With DD-RSH-CAM, we obtain for RbKNaCuF6 (F-43m) a computed VBM–CBM gap of 8.8 eV.